Relaxed structures from a DFT study of these cases:
- the reaction YCl3(NMe3)* + NMe3(g) → YCl3(NMe3)2* at a top Y atom (originally bonded to 5 O) on bare bixbyite Y2O3(111)
- the reaction YCl3(NMe3)2* + 3 H* (on O) → Y vacancy holding 3 H + YCl3(NMe3)2(g) at a top Y atom (originally bonded to 5 O) on bare bixbyite Y2O3(111)
- the reaction Y* + 3 HCl(g) + 2 NMe3(g) → Y vacancy holding 3 H + YCl3(NMe3)2(g) at a top Y atom (originally bonded to 5 O) on bare bixbyite Y2O3(111)
- the etch reaction 1/2 Y2O3(s) + 3 HCl(g) + 2 NMe3(g) → YCl3(NMe3)2(g) + 1.5 H2O(g) of bulk Y2O3 (Ia-3)
- a top Y atom (originally bonded to 5 O) carrying 3 Cl and 1 NMe3 (the surface has 3 H on its O atoms) on bare bixbyite Y2O3(111)
- a top Y atom (originally bonded to 5 O) carrying 3 Cl and 2 NMe3 (the surface has 3 H on its O atoms) on bare bixbyite Y2O3(111)

They can include metastable forms and reference structures, such as a clean host or a free molecule. Learned potentials proposed many of the starting structures, and made any amorphous part.

A slab (C6Cl3H21N2O72Y48), relaxed in r2SCAN+rVV10 with the first 40 atoms held:
152
Lattice="14.9658 0 0 -7.4829 12.9608 0 0 0 27.5" pbc="T T F"
O -0.028 6.558 6
O -1.793 9.699 6
O 1.81 9.658 6
O 3.585 6.307 6.317
O -3.818 6.697 6.316
O 0.222 12.912 6.317
O 9.199 3.11 6.449
O 7.665 6.412 6.45
O 10.955 0.029 6.457
O 5.573 3.434 6.451
O 2.027 3.454 6.459
O 9.457 9.473 6.458
Y -0.003 8.639 6.75
Y 7.278 2.026 6.811
Y 9.565 5.29 6.811
Y 5.596 5.64 6.811
Y -1.866 5.791 6.893
Y 3.394 8.45 6.894
Y -1.538 11.675 6.894
Y 11.103 2.109 7.04
Y 3.754 2.286 7.041
Y 1.62 5.534 7.039
Y 7.582 8.562 7.041
Y -3.504 8.785 7.039
Y 1.873 11.597 7.039
Y 0.318 2.337 7.259
Y -5.621 11.512 7.259
Y 5.294 12.068 7.259
O 1.976 0.774 7.368
O 13.301 1.325 7.368
O 7.161 10.857 7.368
O 5.379 0.816 7.641
O 11.563 4.25 7.64
O 5.496 7.889 7.642
O -0.355 4.382 7.806
O 3.86 10.463 7.805
O -3.515 11.071 7.805
O -1.696 7.598 8.076
O 1.743 7.694 8.076
O -0.058 10.624 8.076
O 7.512 2.28 8.964
O 5.674 5.281 8.983
O 9.198 5.416 8.972
O 11.022 1.886 9.201
O 3.628 2.478 9.22
O 7.82 8.569 9.212
O 2.04 12.133 9.347
O 1.995 5.14 9.367
O -4.056 8.657 9.351
O -5.804 11.655 9.435
O 0.267 2.104 9.464
O 5.52 12.159 9.453
Y 2.134 0.88 9.834
Y 5.597 1.319 9.84
Y 10.979 4.149 9.829
Y 5.872 7.434 9.822
Y 7.175 10.663 9.819
Y 13.096 1.391 9.921
Y -0.01 4.329 10.004
Y -3.754 10.797 10.004
Y 3.74 10.79 10.003
Y 9.089 1.23 10.134
Y 7.512 4.318 10.073
Y 3.947 4.487 10.199
Y 1.835 7.27 10.215
Y 9.37 7.295 10.224
Y -2.141 7.765 10.172
Y 0.309 10.921 10.197
O -0.282 6.54 10.613
O 2.007 9.466 10.643
O -1.719 9.942 10.559
O -2.008 3.509 10.715
O 5.464 9.453 10.665
O -3.441 12.943 10.693
O 11.344 6.159 10.795
O 3.957 6.749 10.818
O 7.223 0.06 10.891
O 9.265 3.343 10.968
O 5.729 3.233 11.06
O 7.431 6.351 11.119
O 7.548 10.997 11.948
O 1.685 1.034 11.969
O 13.021 1.009 12.135
O 0.325 4.248 12.248
O -3.973 10.553 12.234
O 3.691 11.153 12.193
O 9.627 0.873 12.307
O 3.371 4.388 12.388
O 9.591 7.831 12.374
H 9.722 1.827 12.474
O 0.236 10.645 12.51
O 1.655 7.364 12.721
O -1.97 7.866 12.674
Y -1.885 10.077 12.743
Y -0.296 6.333 12.784
Y -3.702 6.413 12.947
Y 2.198 9.65 12.885
Y -1.545 3.148 12.974
Y 3.84 6.565 12.986
Y 5.645 9.957 12.951
Y -3.949 12.818 13.003
H 7.946 2.582 13.143
Y 1.863 2.838 13.145
Y 9.033 9.934 13.129
Y 0.083 12.814 13.114
Y 5.308 3.394 13.182
Y 7.472 12.952 13.294
Y 7.699 6.635 13.364
Y 3.997 12.894 13.394
O 7.198 2.109 13.535
O 5.74 5.533 13.521
O -2.02 5.192 13.596
O 4.024 8.632 13.566
O -1.903 12.129 13.593
O 7.279 8.698 13.708
O 3.796 1.948 13.751
O 0.025 2.082 14.033
O -5.685 11.916 14.031
O 9.583 5.535 14.079
O 5.722 11.848 14.082
O 1.993 11.852 14.361
Cl 11.085 2.528 14.55
H -4.518 8.197 14.86
H 1.955 11.747 15.316
H -2.488 6.964 15.499
H 6.944 2.422 15.707
C 10.159 8.289 15.915
Y 9.743 4.771 15.994
H 9.07 8.276 15.978
H 8.997 1.299 16.14
H -4.427 9.25 16.294
Cl 7.528 6.134 16.355
C -2.776 7.195 16.53
C 6.926 2.794 16.731
N 10.725 7.165 16.672
H 6.401 3.748 16.771
H -2.382 8.186 16.8
C 8.995 1.675 17.164
N 8.311 2.98 17.2
H -2.337 6.433 17.17
H 6.405 2.067 17.369
H 10.025 1.79 17.5
Cl 11.591 4.126 17.693
H 8.475 0.956 17.813
C 10.38 7.359 18.094
H 9.295 7.379 18.197
H -4.174 8.307 18.463
C 8.271 3.458 18.595
H 7.763 4.423 18.629
H 10.792 6.535 18.674
H 9.286 3.561 18.976
H 7.718 2.747 19.223

A slab (C6Cl3H21N2O72Y48), relaxed in r2SCAN+rVV10 with the first 40 atoms held:
152
Lattice="14.9658 0 0 -7.4829 12.9608 0 0 0 27.5" pbc="T T F"
O -0.028 6.558 6
O -1.793 9.699 6
O 1.81 9.658 6
O 3.585 6.307 6.317
O -3.818 6.697 6.316
O 0.222 12.912 6.317
O 9.199 3.11 6.449
O 7.665 6.412 6.45
O 10.955 0.029 6.457
O 5.573 3.434 6.451
O 2.027 3.454 6.459
O 9.457 9.473 6.458
Y -0.003 8.639 6.75
Y 7.278 2.026 6.811
Y 9.565 5.29 6.811
Y 5.596 5.64 6.811
Y -1.866 5.791 6.893
Y 3.394 8.45 6.894
Y -1.538 11.675 6.894
Y 11.103 2.109 7.04
Y 3.754 2.286 7.041
Y 1.62 5.534 7.039
Y 7.582 8.562 7.041
Y -3.504 8.785 7.039
Y 1.873 11.597 7.039
Y 0.318 2.337 7.259
Y -5.621 11.512 7.259
Y 5.294 12.068 7.259
O 1.976 0.774 7.368
O 13.301 1.325 7.368
O 7.161 10.857 7.368
O 5.379 0.816 7.641
O 11.563 4.25 7.64
O 5.496 7.889 7.642
O -0.355 4.382 7.806
O 3.86 10.463 7.805
O -3.515 11.071 7.805
O -1.696 7.598 8.076
O 1.743 7.694 8.076
O -0.058 10.624 8.076
O 7.511 2.28 8.964
O 5.674 5.281 8.983
O 9.198 5.416 8.971
O 11.022 1.887 9.201
O 3.628 2.478 9.219
O 7.82 8.569 9.211
O 2.041 12.133 9.347
O 1.995 5.14 9.367
O -4.056 8.657 9.351
O -5.804 11.656 9.435
O 0.267 2.104 9.464
O 5.52 12.159 9.453
Y 2.134 0.88 9.834
Y 5.597 1.32 9.841
Y 10.979 4.149 9.83
Y 5.872 7.434 9.821
Y 7.175 10.663 9.819
Y 13.096 1.391 9.921
Y -0.01 4.329 10.004
Y -3.754 10.797 10.004
Y 3.74 10.79 10.003
Y 9.088 1.23 10.134
Y 7.511 4.318 10.073
Y 3.946 4.487 10.199
Y 1.835 7.27 10.215
Y 9.37 7.295 10.224
Y -2.141 7.765 10.172
Y 0.31 10.922 10.197
O -0.282 6.54 10.614
O 2.007 9.466 10.643
O -1.719 9.942 10.559
O -2.008 3.508 10.716
O 5.464 9.453 10.665
O -3.44 12.943 10.693
O 11.344 6.159 10.795
O 3.957 6.749 10.818
O 7.223 0.06 10.891
O 9.264 3.344 10.968
O 5.729 3.234 11.059
O 7.43 6.351 11.118
O 7.549 10.997 11.949
O 1.685 1.034 11.968
O 13.021 1.009 12.135
O 0.325 4.248 12.249
O -3.973 10.553 12.234
O 3.692 11.153 12.193
O 9.629 0.873 12.307
O 3.37 4.388 12.388
O 9.591 7.83 12.374
H 9.724 1.827 12.475
O 0.236 10.646 12.51
O 1.655 7.365 12.72
O -1.97 7.866 12.674
Y -1.884 10.078 12.743
Y -0.296 6.333 12.784
Y -3.702 6.414 12.947
Y 2.198 9.649 12.885
Y -1.545 3.148 12.975
Y 3.84 6.565 12.986
Y 5.646 9.957 12.951
Y -3.949 12.818 13.003
H 7.944 2.584 13.137
Y 1.863 2.837 13.146
Y 9.034 9.934 13.13
Y 0.084 12.815 13.115
Y 5.308 3.394 13.181
Y 7.472 12.953 13.294
Y 7.699 6.634 13.364
Y 3.997 12.893 13.395
O 7.199 2.11 13.532
O 5.74 5.534 13.519
O -2.02 5.193 13.596
O 4.024 8.632 13.566
O -1.902 12.129 13.593
O 7.28 8.698 13.708
O 3.796 1.948 13.75
O 0.025 2.082 14.034
O -5.685 11.916 14.032
O 9.583 5.535 14.079
O 5.723 11.848 14.082
O 1.994 11.853 14.361
Cl 11.082 2.528 14.55
H -4.523 8.199 14.862
H 1.956 11.745 15.316
H -2.491 6.967 15.502
H 6.953 2.416 15.706
C 10.154 8.291 15.917
Y 9.744 4.77 15.994
H 9.065 8.276 15.979
H 9.006 1.292 16.154
H -4.433 9.252 16.296
Cl 7.527 6.13 16.354
C -2.78 7.198 16.533
C 6.932 2.789 16.73
N 10.721 7.167 16.674
H 6.406 3.742 16.766
H -2.387 8.189 16.804
C 9 1.673 17.176
N 8.315 2.977 17.203
H -2.342 6.436 17.173
H 6.409 2.062 17.367
H 10.029 1.789 17.515
Cl 11.591 4.129 17.695
H 8.477 0.957 17.826
C 10.374 7.36 18.096
H 9.29 7.379 18.198
H -4.18 8.309 18.465
C 8.269 3.461 18.597
H 7.759 4.424 18.624
H 10.788 6.537 18.675
H 9.282 3.568 18.982
H 7.715 2.751 19.226

A slab (C6Cl3H21N2O72Y48), relaxed in r2SCAN+rVV10 with the first 40 atoms held:
152
Lattice="14.9658 0 0 -7.4829 12.9608 0 0 0 27.5" pbc="T T F"
O -0.028 6.558 6
O -1.793 9.699 6
O 1.81 9.658 6
O 3.585 6.307 6.317
O -3.818 6.697 6.316
O 0.222 12.912 6.317
O 9.199 3.11 6.449
O 7.665 6.412 6.45
O 10.955 0.029 6.457
O 5.573 3.434 6.451
O 2.027 3.454 6.459
O 9.457 9.473 6.458
Y -0.003 8.639 6.75
Y 7.278 2.026 6.811
Y 9.565 5.29 6.811
Y 5.596 5.64 6.811
Y -1.866 5.791 6.893
Y 3.394 8.45 6.894
Y -1.538 11.675 6.894
Y 11.103 2.109 7.04
Y 3.754 2.286 7.041
Y 1.62 5.534 7.039
Y 7.582 8.562 7.041
Y -3.504 8.785 7.039
Y 1.873 11.597 7.039
Y 0.318 2.337 7.259
Y -5.621 11.512 7.259
Y 5.294 12.068 7.259
O 1.976 0.774 7.368
O 13.301 1.325 7.368
O 7.161 10.857 7.368
O 5.379 0.816 7.641
O 11.563 4.25 7.64
O 5.496 7.889 7.642
O -0.355 4.382 7.806
O 3.86 10.463 7.805
O -3.515 11.071 7.805
O -1.696 7.598 8.076
O 1.743 7.694 8.076
O -0.058 10.624 8.076
O 7.504 2.287 8.972
O 5.654 5.282 8.979
O 9.219 5.438 8.963
O 11.031 1.9 9.213
O 3.622 2.487 9.224
O 7.826 8.576 9.201
O -4.046 8.647 9.348
O 2.044 12.128 9.324
O 1.994 5.143 9.381
O -5.8 11.652 9.437
O 0.268 2.12 9.462
O 5.525 12.167 9.451
Y 2.14 0.884 9.837
Y 5.614 1.327 9.85
Y 10.967 4.146 9.838
Y 5.853 7.444 9.8
Y 7.172 10.667 9.817
Y 13.095 1.397 9.884
Y 0.005 4.334 9.997
Y 7.503 4.293 10.04
Y -3.74 10.807 10.006
Y 3.729 10.8 9.998
Y 3.957 4.477 10.23
Y 1.849 7.285 10.203
Y 9.37 7.3 10.179
Y -2.145 7.764 10.171
Y 0.316 10.933 10.194
Y 9.123 1.215 10.262
O -0.276 6.556 10.632
O 2.019 9.463 10.641
O -1.719 9.911 10.568
O -1.997 3.53 10.728
O 5.481 9.448 10.658
O -3.454 12.942 10.695
O 7.162 0.028 10.849
O 3.952 6.753 10.825
O 9.257 3.393 10.949
O 11.338 6.154 10.883
O 5.73 3.261 11.089
O 7.432 6.379 11.053
O 1.682 1.067 11.968
O 7.545 11.004 11.954
O 13.049 1.02 12.103
O 9.577 0.526 12.227
O -3.978 10.539 12.232
O 3.757 11.07 12.186
O 0.284 4.279 12.287
O 3.372 4.395 12.427
O 9.582 7.847 12.361
O 0.238 10.597 12.509
O 1.639 7.365 12.737
O -2.002 7.818 12.743
Y -0.25 6.376 12.776
Y -1.872 10.081 12.757
H 8.054 2.463 12.928
Y -1.524 3.067 12.917
Y 2.217 9.667 12.897
Y 11.159 6.505 12.987
Y 3.832 6.561 12.992
Y 5.632 9.976 12.965
Y -3.918 12.825 12.998
Y 9.034 9.976 13.13
Y 0.164 12.809 13.082
Y 1.897 2.842 13.16
Y 7.643 6.678 13.212
Y 5.397 3.388 13.263
Y 3.89 12.902 13.28
Y 7.451 12.948 13.291
O 7.272 2.09 13.369
O 5.746 5.595 13.502
O 4.032 8.615 13.607
O -1.908 12.102 13.574
O 3.825 1.956 13.741
O -2.011 5.173 13.836
O 7.297 8.708 13.751
O 0.015 2.089 14.037
O -5.685 11.935 14.03
O 9.42 5.63 14.136
O 5.698 11.877 14.06
Cl 11.043 2.62 14.392
O 2.055 11.719 14.394
H -2.224 5.088 14.784
H 2.066 11.554 15.34
H 9.364 8.031 15.658
Y 9.441 4.471 15.83
H 7.097 7.445 15.815
H 9.549 0.905 16.029
Cl 6.924 3.814 16.091
H 8.017 1.434 16.749
C 9.475 7.827 16.726
Cl 11.75 5.323 16.759
C 7.222 7.073 16.834
H 11.648 1.741 16.9
H 10.516 7.601 16.949
C 9.061 1.199 16.958
H 6.561 6.228 17.003
N 8.625 6.675 17.07
H 9.159 8.719 17.282
N 9.737 2.383 17.51
H 6.954 7.902 17.504
H 9.112 0.361 17.669
C 11.135 2.036 17.813
H 11.645 2.903 18.228
H 11.175 1.208 18.534
C 8.782 6.379 18.502
H 8.03 3.025 18.558
H 9.813 6.089 18.708
C 9.07 2.766 18.761
H 8.105 5.569 18.776
H 8.533 7.258 19.113
H 9.586 3.62 19.203
H 9.094 1.94 19.486

A slab (C6Cl3H21N2O72Y48), relaxed in r2SCAN+rVV10 with the first 40 atoms held:
152
Lattice="14.9658 0 0 -7.4829 12.9608 0 0 0 27.5" pbc="T T F"
O -0.028 6.558 6
O -1.793 9.699 6
O 1.81 9.658 6
O 3.585 6.307 6.317
O -3.818 6.697 6.316
O 0.222 12.912 6.317
O 9.199 3.11 6.449
O 7.665 6.412 6.45
O 10.955 0.029 6.457
O 5.573 3.434 6.451
O 2.027 3.454 6.459
O 9.457 9.473 6.458
Y -0.003 8.639 6.75
Y 7.278 2.026 6.811
Y 9.565 5.29 6.811
Y 5.596 5.64 6.811
Y -1.866 5.791 6.893
Y 3.394 8.45 6.894
Y -1.538 11.675 6.894
Y 11.103 2.109 7.04
Y 3.754 2.286 7.041
Y 1.62 5.534 7.039
Y 7.582 8.562 7.041
Y -3.504 8.785 7.039
Y 1.873 11.597 7.039
Y 0.318 2.337 7.259
Y -5.621 11.512 7.259
Y 5.294 12.068 7.259
O 1.976 0.774 7.368
O 13.301 1.325 7.368
O 7.161 10.857 7.368
O 5.379 0.816 7.641
O 11.563 4.25 7.64
O 5.496 7.889 7.642
O -0.355 4.382 7.806
O 3.86 10.463 7.805
O -3.515 11.071 7.805
O -1.696 7.598 8.076
O 1.743 7.694 8.076
O -0.058 10.624 8.076
O 7.508 2.287 8.962
O 5.673 5.276 8.982
O 9.194 5.415 8.97
O 11.024 1.882 9.202
O 3.628 2.481 9.22
O 7.821 8.567 9.21
O -4.067 8.656 9.349
O 2.047 12.131 9.346
O 1.99 5.149 9.38
O -5.811 11.66 9.437
O 5.529 12.154 9.445
O 0.264 2.101 9.469
Y 2.139 0.888 9.823
Y 10.981 4.146 9.826
Y 5.875 7.416 9.811
Y 7.176 10.665 9.798
Y 5.604 1.315 9.852
Y 13.091 1.378 9.944
Y -0.011 4.336 10.009
Y -3.755 10.797 10.002
Y 3.735 10.788 9.992
Y 9.074 1.217 10.111
Y 7.512 4.316 10.077
Y 3.941 4.494 10.203
Y 1.834 7.303 10.238
Y 9.368 7.291 10.225
Y -2.148 7.763 10.172
Y 0.295 10.914 10.201
O -1.744 9.936 10.543
O -0.283 6.547 10.617
O 5.478 9.431 10.649
O -2.014 3.493 10.735
O 2.025 9.5 10.668
O -3.447 12.95 10.702
O 11.335 6.154 10.793
O 3.957 6.757 10.821
O 7.24 0.053 10.883
O 9.271 3.351 10.967
O 5.731 3.236 11.062
O 7.429 6.35 11.125
O 1.673 1.05 11.965
O 7.498 11.025 11.956
O 13.046 0.96 12.171
O -4.001 10.565 12.226
O 3.841 11.177 12.169
O 9.628 1.02 12.295
H 9.697 1.998 12.3
O 0.318 4.25 12.254
O 3.373 4.399 12.39
O 9.579 7.835 12.381
O 0.177 10.587 12.462
O 1.65 7.36 12.74
O -1.994 7.852 12.667
Y -1.903 10.066 12.744
Y -0.298 6.345 12.789
Y 11.255 6.401 12.945
Y 5.633 9.901 12.858
Y -1.553 3.144 12.986
Y 3.811 6.586 12.991
Y 2.202 9.801 12.958
Y -3.923 12.818 13.012
Y 1.876 2.865 13.147
Y 9.022 9.951 13.114
Y 0.026 0.063 13.195
H 7.947 2.516 13.222
Y 5.321 3.398 13.186
Y 0.145 12.756 13.163
Y 7.694 6.638 13.372
Y 3.756 12.901 13.426
O 5.734 5.546 13.53
O 7.164 2.069 13.572
O -2.028 5.186 13.599
O 4.027 8.66 13.556
O -1.91 12.099 13.605
O 3.796 1.955 13.743
O 7.266 8.718 13.706
O 0.043 2.084 14.038
O -5.719 11.934 14.018
O 9.569 5.526 14.082
O 1.993 11.831 14.08
O 5.704 11.842 14.293
Cl 11.136 2.529 14.621
H -4.478 8.203 14.832
H 5.838 11.629 15.221
H -2.458 6.943 15.479
H 6.924 2.462 15.705
C -4.761 8.307 15.887
Y 9.747 4.788 16.009
H 9.116 8.301 15.954
H 8.943 1.316 16.152
H -4.371 9.269 16.253
Cl 7.555 6.204 16.362
C -2.738 7.198 16.506
C 6.903 2.864 16.719
H 6.401 3.83 16.732
N 10.762 7.187 16.654
H -2.333 8.191 16.754
C 8.947 1.706 17.17
N 8.289 3.026 17.197
H -2.304 6.445 17.159
H 6.361 2.163 17.368
H 9.978 1.802 17.51
Cl 11.577 4.161 17.736
H 8.411 1.002 17.82
C 10.427 7.405 18.075
H 9.343 7.434 18.184
H -4.117 8.357 18.427
C 8.246 3.508 18.591
H 7.756 4.481 18.62
H 10.837 6.587 18.665
H 9.26 3.593 18.98
H 7.676 2.807 19.215

A slab (C6Cl3H21N2O72Y48), relaxed in r2SCAN+rVV10 with the first 40 atoms held:
152
Lattice="14.9658 0 0 -7.4829 12.9608 0 0 0 27.5" pbc="T T F"
O -0.028 6.558 6
O -1.793 9.699 6
O 1.81 9.658 6
O 3.585 6.307 6.317
O -3.818 6.697 6.316
O 0.222 12.912 6.317
O 9.199 3.11 6.449
O 7.665 6.412 6.45
O 10.955 0.029 6.457
O 5.573 3.434 6.451
O 2.027 3.454 6.459
O 9.457 9.473 6.458
Y -0.003 8.639 6.75
Y 7.278 2.026 6.811
Y 9.565 5.29 6.811
Y 5.596 5.64 6.811
Y -1.866 5.791 6.893
Y 3.394 8.45 6.894
Y -1.538 11.675 6.894
Y 11.103 2.109 7.04
Y 3.754 2.286 7.041
Y 1.62 5.534 7.039
Y 7.582 8.562 7.041
Y -3.504 8.785 7.039
Y 1.873 11.597 7.039
Y 0.318 2.337 7.259
Y -5.621 11.512 7.259
Y 5.294 12.068 7.259
O 1.976 0.774 7.368
O 13.301 1.325 7.368
O 7.161 10.857 7.368
O 5.379 0.816 7.641
O 11.563 4.25 7.64
O 5.496 7.889 7.642
O -0.355 4.382 7.806
O 3.86 10.463 7.805
O -3.515 11.071 7.805
O -1.696 7.598 8.076
O 1.743 7.694 8.076
O -0.058 10.624 8.076
O 7.517 2.291 8.968
O 5.674 5.275 8.973
O 9.214 5.462 8.968
O 11.014 1.894 9.203
O 3.643 2.476 9.214
O 7.818 8.573 9.215
O 2.038 12.156 9.333
O 0.269 2.094 9.446
O 1.986 5.125 9.361
O -4.031 8.664 9.377
O 5.521 12.155 9.442
O -5.803 11.659 9.453
Y 5.604 1.326 9.825
Y 13.11 1.404 9.848
Y 10.993 4.162 9.825
Y 5.81 7.428 9.81
Y 7.176 10.66 9.806
Y 2.141 0.906 9.857
Y -0.031 4.314 10.023
Y 7.522 4.307 10.023
Y -3.733 10.806 10.018
Y 3.729 10.834 10.002
Y 3.94 4.487 10.173
Y 1.818 7.248 10.213
Y 9.392 7.316 10.22
Y -2.079 7.757 10.2
Y 0.323 10.959 10.182
Y 9.122 1.256 10.255
O 2.004 9.495 10.586
O -1.679 9.947 10.601
O 12.919 3.467 10.73
O -0.287 6.481 10.662
O 5.452 9.446 10.66
O -3.447 12.954 10.703
O 11.372 6.185 10.808
O 7.161 0.069 10.878
O 3.927 6.713 10.86
O 9.278 3.417 10.96
O 5.809 3.204 11.108
O 7.388 6.383 11.061
O 13.136 0.903 12.03
O 1.708 1.102 11.999
O 7.504 10.973 11.963
O 9.558 0.545 12.238
O 0.264 4.149 12.21
O -3.97 10.536 12.248
O 3.427 4.298 12.29
O 3.764 11.065 12.261
O 9.586 7.82 12.435
O 1.615 7.436 12.537
O 0.315 10.684 12.622
O -1.923 7.841 12.727
H 9.329 4.38 12.823
Y 2.213 9.544 12.785
Y -1.865 10.077 12.771
Y -0.193 6.186 12.902
Y -3.662 6.417 12.93
Y 5.599 9.852 12.891
Y -1.664 3.05 13.023
Y 0.113 12.82 13.049
Y -3.94 12.87 13.002
Y 0.092 0.066 13.139
Y 3.612 6.429 13.113
Y 9.027 9.941 13.132
Y 11.416 0.126 13.16
Y 5.26 3.431 13.179
Y 7.596 6.622 13.181
Y 1.832 3.01 13.314
O 9.393 5.178 13.386
O -1.911 12.158 13.519
O -2.055 5.126 13.624
O 5.678 5.55 13.607
O 4.013 8.528 13.572
O 7.266 8.679 13.739
O 3.793 1.985 13.791
O -5.702 11.929 14.013
O -0.019 2.047 14.065
O 5.749 11.839 14.216
O 11.525 2.05 14.346
Cl 7.618 2.334 14.405
O 1.788 5.262 14.364
H 5.879 11.675 15.153
Cl 2.085 12.324 15.166
H 11.262 4.91 15.334
H 1.722 5.343 15.319
H 8.747 4.729 15.354
H 13.397 1.034 15.785
Y 10.107 2.083 15.861
C 8.745 4.839 16.439
C 11.142 5.16 16.39
H 10.981 6.245 16.504
H -1.455 2.588 16.572
H 8.575 5.899 16.689
H 4.388 12.293 16.652
C 13.359 1.523 16.752
H 7.948 4.241 16.881
H 12.077 4.902 16.888
N 10.041 4.393 16.985
H 14.174 1.152 17.389
N 12.054 1.297 17.396
C 4.387 12.811 17.609
Cl 8.689 1.46 17.962
H 3.429 12.635 18.097
H 5.2 12.416 18.234
C 10 4.615 18.439
H 12.36 2.985 18.602
H 9.758 5.666 18.645
C 12.075 1.941 18.718
H 9.245 3.966 18.878
H 10.965 4.392 18.884
H 11.091 1.87 19.179
H 12.823 1.459 19.362

A slab (C6Cl3H21N2O72Y48), relaxed in r2SCAN+rVV10 with the first 40 atoms held:
152
Lattice="14.9658 0 0 -7.4829 12.9608 0 0 0 27.5" pbc="T T F"
O -0.028 6.558 6
O -1.793 9.699 6
O 1.81 9.658 6
O 3.585 6.307 6.317
O -3.818 6.697 6.316
O 0.222 12.912 6.317
O 9.199 3.11 6.449
O 7.665 6.412 6.45
O 10.955 0.029 6.457
O 5.573 3.434 6.451
O 2.027 3.454 6.459
O 9.457 9.473 6.458
Y -0.003 8.639 6.75
Y 7.278 2.026 6.811
Y 9.565 5.29 6.811
Y 5.596 5.64 6.811
Y -1.866 5.791 6.893
Y 3.394 8.45 6.894
Y -1.538 11.675 6.894
Y 11.103 2.109 7.04
Y 3.754 2.286 7.041
Y 1.62 5.534 7.039
Y 7.582 8.562 7.041
Y -3.504 8.785 7.039
Y 1.873 11.597 7.039
Y 0.318 2.337 7.259
Y -5.621 11.512 7.259
Y 5.294 12.068 7.259
O 1.976 0.774 7.368
O 13.301 1.325 7.368
O 7.161 10.857 7.368
O 5.379 0.816 7.641
O 11.563 4.25 7.64
O 5.496 7.889 7.642
O -0.355 4.382 7.806
O 3.86 10.463 7.805
O -3.515 11.071 7.805
O -1.696 7.598 8.076
O 1.743 7.694 8.076
O -0.058 10.624 8.076
O 7.526 2.296 8.96
O 5.682 5.271 8.976
O 9.222 5.463 8.968
O 11.022 1.896 9.206
O 3.635 2.473 9.216
O 7.816 8.577 9.22
O 2.046 12.156 9.34
O 0.259 2.089 9.448
O 2.011 5.122 9.358
O -4.033 8.659 9.373
O -5.811 11.656 9.454
O 5.517 12.158 9.453
Y 5.596 1.328 9.813
Y 10.998 4.17 9.82
Y 5.81 7.423 9.809
Y 7.172 10.66 9.815
Y 2.134 0.902 9.866
Y 13.098 1.4 9.861
Y 0.001 4.325 9.996
Y 7.524 4.302 10.025
Y -3.737 10.804 10.017
Y 3.723 10.826 9.997
Y 3.966 4.465 10.212
Y 1.844 7.24 10.212
Y 9.394 7.315 10.223
Y -2.079 7.758 10.198
Y 0.316 10.963 10.195
Y 9.12 1.259 10.251
O 2.01 9.488 10.586
O -1.691 9.945 10.59
O 12.952 3.483 10.702
O -0.272 6.487 10.651
O 5.439 9.444 10.67
O -3.457 12.953 10.704
O 7.147 0.08 10.828
O 11.373 6.183 10.815
O 3.945 6.695 10.875
O 9.292 3.417 10.955
O 5.835 3.181 11.113
O 7.389 6.386 11.05
O 1.672 1.084 12.006
O 7.467 10.992 11.978
O 13.015 0.951 12.108
O 0.305 4.161 12.191
O -3.998 10.524 12.239
O 9.532 0.57 12.257
O 3.471 4.263 12.314
O 3.733 11.075 12.278
O 9.582 7.815 12.443
O 1.632 7.42 12.53
O 0.291 10.698 12.586
O -1.919 7.833 12.721
H 9.33 4.369 12.768
Y 2.171 9.526 12.781
Y -1.863 10.076 12.765
Y -1.535 3.13 12.93
Y -0.181 6.218 12.887
Y -3.664 6.405 12.937
Y 5.579 9.84 12.904
Y -3.973 12.845 13.002
Y -0.017 12.946 13.02
Y 3.646 6.377 13.124
Y 9.005 9.94 13.126
Y 0.059 0.072 13.186
Y 11.326 0.055 13.181
Y 5.413 3.294 13.244
Y 7.595 6.616 13.167
Y 1.894 3.006 13.321
O 9.367 5.16 13.344
O -1.968 12.124 13.519
O -2.029 5.133 13.589
O 5.72 5.48 13.615
O 3.997 8.515 13.571
O 7.247 8.674 13.733
O 3.807 1.946 13.775
O -5.745 11.919 14.028
O 7.272 2.011 14.125
O -0.011 2.072 14.057
O 5.679 11.843 14.251
O 1.808 5.255 14.363
Cl 11.12 2.41 14.71
H 7.782 4.614 14.989
Cl 1.752 12.297 15.134
H 5.815 11.699 15.191
H 1.717 5.322 15.318
H 10.144 4.96 15.453
Y 8.546 1.989 15.75
C 7.58 4.852 16.035
H 7.436 5.941 16.137
H 6.657 4.363 16.349
C 9.923 5.115 16.508
H 9.79 6.191 16.707
H 4.007 12.612 16.716
N 8.7 4.378 16.862
H 12.088 1.29 17.026
H 10.759 4.752 17.106
C 11.545 0.45 17.456
Cl 6.782 1.65 17.539
N 10.187 0.857 17.831
H 1.989 11.843 17.772
H 12.095 0.078 18.334
C 8.367 4.65 18.268
H 10.773 2.801 18.362
H 8.118 5.713 18.392
C 2.035 12.676 18.47
H 7.519 4.037 18.567
C 10.278 1.938 18.812
H 1.022 12.957 18.751
H 9.22 4.424 18.903
H 9.275 2.212 19.133
H 2.591 12.36 19.365
H 10.861 1.63 19.694
